With DD-r2SCAN, we obtain for an oxygen divacancy (VO–VO) in rhombohedral lanthanum aluminum oxide in R-3c (ground-state configuration in each charge state) (remark: rough, as the host's stress is far from linear; the supercell may bias an open shell's anisotropy; not checked against measurements) a minimum principal component of the elastic dipole tensor, charge state +1, Fermi level at the valence band maximum (positive for expansion) of -3.4 eV, an elastic dipole tensor, middle principal component, q = +1, E<sub>F</sub> at VBM, positive if the defect expands the lattice of -1.1 eV and a largest principal value of the elastic dipole tensor in charge state +1 with the Fermi level at the VBM (positive for lattice expansion) of 0.0 eV.
Calculations on As<sub>2</sub>CaPd<sub>2</sub> in I4/mmm (r2SCAN-relaxed structure) with PBEsol + Boltzmann transport with a constant mean free path (remark: not checked against measurements) yield a transverse ordinary magnetoresistance Δρ/ρ<sub>0</sub> (three-axis mean, B × mean free path = 100 T·nm) of 0.55 %, a transverse ordinary magnetoresistance Δρ/ρ<sub>0</sub> (three-axis mean, B × mean free path = 1000 T·nm) of 19 %, a longitudinal orbital MR (three-axis average, field × mean free path = 100 T nm) of 0.22 % and a longitudinal orbital MR (three-axis average, field × mean free path = 1000 T nm) of 9.2 %.
With B2GP-PLYP-D3(BJ)//ωB97X-D3(BJ), we obtain for the reaction OsO<sub>2</sub>F(g) + e⁻ → OsO<sub>2</sub>(g) + F⁻(g) (remark: not checked against measurements) a 0 K thermochemical threshold energy of 1.69 eV.
Calculations on the gas-phase reaction Lu(NEt2)3 → Lu(NHEt)(NEt2)2 + C2H4 with ωB97M-V//PBE0-D3(BJ) (remark: not checked against measurements) yield a ΔH<sub>rxn</sub> at 298 K of 83.4 kJ/mol, a Gibbs free energy change of the reaction at 298 K and 1 bar of 30 kJ/mol, a Gibbs free energy change of the reaction at 500 K and 1 bar of -7 kJ/mol and a Gibbs free energy change of the reaction at 700 K and 1 bar of -43 kJ/mol.
With r2SCAN, we obtain for As on Ge's site next to interstitial O in diamond-cubic Ge in Fd-3m (in its lowest form at each charge) a minimum principal component of the elastic dipole tensor, charge state +1, Fermi level at the valence band maximum (positive for expansion) of 3.2 eV, an elastic dipole tensor, middle principal component, q = +1, E<sub>F</sub> at VBM, positive if the defect expands the lattice of 3.7 eV and a largest principal value of the elastic dipole tensor in charge state +1 with the Fermi level at the VBM (positive for lattice expansion) of 14.6 eV.
With RPBE, we obtain for W-doped Ru(0001)/bcc Ta(110) coincidence interface (solute coverage 1 atom per 0.76 nm², 6:5 coincidence cell, 19.5° rotation, Ta strained 0.2% and -1.8%) (remark: the same calculation in r2SCAN missed its lab check; an idealized interface, with no sites tried inside the Ta; the conductor would break within itself first) a solute-induced change in the work of separation per solute atom in the Rice-Wang model, solute on the Ru side after fracture (negative = embrittling) of -0.25 eV.
With HISS, we obtain for complex of one oxygen vacancy and 2 fluorine atoms near the a-Al<sub>2</sub>O<sub>3</sub>/a-InGaZn<sub>4</sub>O<sub>7</sub> interface (0.7 Å into the a-Al<sub>2</sub>O<sub>3</sub> from interface 1) (remark: one site in one model; includes a wider rearrangement of the stack; not checked against measurements) an energy released on binding 2 free F atoms at constant charge 0 of 10.81 eV.
With r2SCAN on r2SCAN+rVV10 geometries, we obtain for a C atom (in C4H13N2Si; bonded to 3 H and N; one of 4 alike) of reacted SiH(NMe2)3 (split into C4H13N2Si (on O) and C2H6N (on Si)) on dried amorphous SiO<sub>2</sub> surface with strained, exposed Si and a free OH density of 1.4 nm⁻² (surface coverage 0.69 nm⁻²) (remark: one small patch, and a learned potential made the glass; the surface is metastable, as it has a lower form; other products may be lower) a Bader charge on C in the ground state of 0.37 e, a net Bader charge of the core-ionized carbon atom, core-hole charge included of -0.76 e, an increase in the adsorbate's Bader electron population with the core hole (an overestimate of the charge transfer) of 0.09 and a highest minus lowest initial-state C 1s core-level shift (CLS) among like atoms of 0.17 eV.
With rev-vdW-DF2//r2SCAN+rVV10, we obtain for the reaction Ge2H6(g) + Cl* → GeH3* + GeH3Cl(g) (exchange with a surface group; the two bonds swap partners) at a surface Si atom that is rebonded to a step on Cl-covered Si(001)-2×1 with rebonded SB steps (4.73 nm² supercell) (remark: not checked against measurements; other bonds change too; the product isn't quite the equation's) a reverse barrier from the adsorbed products of 0.71 eV.
With r2SCAN+rVV10, we obtain for the reconstructed fluorinated wurtzite ZnO(10-10) surface bearing F, after adsorption of 1.5 HF molecules per nm² (1.34 nm² supercell) (remark: a rebuilt layer, which a real surface needn't reach; from a provisional projection) a mean ICOHP for H-O pairs where the added H binds to 1 O of -9.39 eV and an ICOBI-derived mean bond order of H–O bonds formed by added H having 1 O in the first coordination shell of 0.79.
Calculations on antipolar orthorhombic (Pbca) Hf0.5Zr0.5O2 with Pb on 9.38% of the cation sites and compensating vacancies on 4.69% of the O sites (stress-free, one quasi-random Zr15Hf14Pb3O61 cell) with r2SCAN+rVV10 yield an effective coordination number of O of 3.3 and an average bond length of O of 2.136 Å.
With r2SCAN, we obtain for copper at the Σ5 (001) twist grain boundary in body-centered cubic molybdenum (substitutional at the most open Mo site, one solute per 0.99 nm²) (remark: this method missed its lab check) a segregation energy relative to a substitutional site in bulk Mo (negative = favorable segregation) of -0.47 eV.
Calculations on the reaction Mo(MeCp)(CO)2(NO) → Mo(MeCp)(CO)(NO)* + CO (Mo(MeCp)(CO)2(NO) = dicarbonyl(methylcyclopentadienyl)(nitrosyl)molybdenum) at a full inhibitor layer of (dimethylamino)trimethylsilane (bound by SiMe3(NMe2) + H* → SiC3H9* + C2H7N; 2.7 per nm²) on amorphous Al<sub>2</sub>O<sub>3</sub> surface with an OH density of 7.2 nm⁻² (1.11 nm² surface unit cell, gas-phase pressure of 10 Pa) with transition-state theory on r2SCAN+rVV10 (remark: not checked against measurements; an unconfirmed saddle; one patch of a glass that a learned potential made; the slab has a lower form; with estimated vibrations) yield a log10 of the site-normalized net reaction rate in s⁻¹ at 150 °C, with competing channels neglected of -25.8, a log10 of the site-normalized net reaction rate in s⁻¹ at 250 °C, with competing channels neglected of -21.4 and a log10 of the site-normalized net reaction rate in s⁻¹ at 350 °C, with competing channels neglected of -18.3.
Calculations on monoclinic P21/c HfO<sub>2</sub> with 12.5% of the cation sites substituted by P and 3.12% left vacant for charge compensation (relaxed lattice parameters and positions (zero stress), one Hf<sub>27</sub>P<sub>4</sub>O<sub>64</sub> SQS, no configurational averaging) with r2SCAN yield a mean static relative permittivity at constant strain of 17.4, an ε<sub>min</sub>^S (static, smallest principal value) of 14.9, an intermediate principal static κ at fixed strain of 16.9 and a largest principal low-frequency dielectric constant, clamped (fixed strain) of 20.4.
Calculations on an O atom (bonded to 2 In and 2 Zn; 3.99 Å from the defect) at an O vacancy (charge +2; the missing O was bonded to 3 In; nearest metals In at 2.3 Å, In at 2.6 Å, In at 2.6 Å, Zn at 2.9 Å and In at 2.9 Å) in amorphous multicomponent oxide with In, Ga and Zn cations in a mole ratio of 5:1:3 with r2SCAN (remark: such values missed their lab check; a learned potential made the glass) yield a C_Q (e²qQ/h) of ¹⁷O of 2.74 MHz and a quadrupolar asymmetry parameter η<sub>Q</sub> of 0.51.
With HSE06 on r2SCAN geometries, we obtain for an In atom (neighbours O at 2.09, 2.13, 2.18, 2.25 and 2.32 Å; nearest metal Zn at 3.34 Å; 2.73 Å from the defect) at an O vacancy (charge +2; the missing O was bonded to 4 In and 1 Zn; nearest metals Zn at 2.2 Å, In at 2.5 Å, In at 2.6 Å, In at 2.7 Å and In at 2.8 Å) in amorphous indium zinc oxide with an atomic In:Zn ratio of 5:1 (remark: such values missed their lab check, which had only other elements; a learned potential made the glass; the sign means little, as η is near 1) a QCC C_Q for In-115 of -152 MHz and a quadrupolar asymmetry parameter η<sub>Q</sub> of 0.98.
Calculations on Cu-site In at the (111) ESF in copper (Cu) in Fm-3m with r2SCAN yield a Bader charge of In at the site nearest the fault plane of 0.42 e, a nearest-neighbor distance of In on the site nearest the fault plane of 2.603 Å, a Q<sub>Bader</sub>(In), far from the fault of 0.42 e, a d<sub>NN</sub>(In) far from the fault of 2.603 Å and a relaxation volume at a bulk-like site far from the fault plane of 9.8 Å^3.
Calculations on the isolated neutral Se–W diatomic system (lowest state found, E(AB) − E(A) − E(B)) with scalar-relativistic PBE0 (remark: not checked against measurements; lacks spin-orbit coupling, which matters here) yield a V(r = 1 Å) of 195.1 eV, a V(r = 1.1 Å) of 124.3 eV, a V(r = 1.2 Å) of 80.31 eV, a V(r = 1.3 Å) of 51.09 eV, a V(r = 1.4 Å) of 31.13 eV and a V(r = 1.5 Å) of 18.06 eV.
Calculations on a surface O atom (bonded to Ga and In; accepting an H bond from N; 1.2 Å below the adsorbate-free surface's top heavy atom) beside reacted ZrCp(NMe2)3 (turned into C11H24N3Zr (with H from the slab, on Ga and O)) on amorphous InGaZnO4 with 6.9 OH per nm² (coverage 0.86 per nm²) with r2SCAN ΔSCF on r2SCAN+rVV10 geometries (remark: its lab check passed, but had no case like this; one small patch, and a learned potential made the glass; the surface is metastable, as it has a lower form; other products may be lower) yield an O 1s core-level binding energy (CLBE, from the surface's pre-adsorption vacuum level, aligned to one measured peak) of 534.50 eV, an O 1s core-level shift with respect to the substrate line of -0.05 eV, an initial-state contribution to the substrate-referenced oxygen 1s binding-energy shift of -0.29 eV and a relaxation contribution to the O 1s chemical shift with respect to the substrate peak of 0.24 eV.
With rev-vdW-DF2, we obtain for Ge on S's site in free-standing monolayer 1T-HfS2 (remark: not checked against measurements) a formation energy when neutral (from diamond-structure Ge and α-S) of 4.36 eV.
With r2SCAN, we obtain for AsPtY in P6<sub>3</sub>/mmc (r2SCAN-relaxed structure) a G/A (ballistic) across (0001) of 0.292 ×10¹⁵ S/m², a G/A (ballistic) across (10-10) of 0.193 ×10¹⁵ S/m², a G/A (ballistic) across (11-20) of 0.188 ×10¹⁵ S/m² and a G/A (ballistic) across (10-11) of 0.205 ×10¹⁵ S/m².
With r2SCAN, we obtain for a Σ17 (410)/[001] symmetrical tilt boundary in FCC Au (remark: not checked against measurements) a work of separation into two free surfaces of 1.73 J m-2.
Calculations on an isolated pair of neutral Sc and Rb atoms (lowest electronic state found, classical scattering by the repulsive part of the potential, Rb striking Sc at rest, by laboratory energy) with scalar-relativistic r2SCAN (remark: not checked against measurements) yield a nuclear contribution to the stopping cross section at 290 eV of 571 eV Å², a nuclear contribution to the stopping cross section at 870 eV of 1000 eV Å², a nuclear contribution to the stopping cross section at 2901 eV of 1650 eV Å² and a nuclear contribution to the stopping cross section at 8703 eV of 2380 eV Å².
With r2SCAN, we obtain for an O atom (bonded to 3 In; 2.52 Å from the defect) at an O vacancy holding one H (charge +1; as H on metal; the missing O was bonded to 4 In; nearest metals In at 1.8 Å, In at 2.6 Å, In at 2.6 Å, In at 3.6 Å and In at 3.6 Å) in amorphous In<sub>2</sub>O<sub>3</sub> (remark: such values missed their lab check; a learned potential made the glass; includes a lasting rearrangement of the glass) a C_Q (e²qQ/h) of ¹⁷O of 3.46 MHz and a quadrupolar asymmetry parameter η<sub>Q</sub> of 0.49.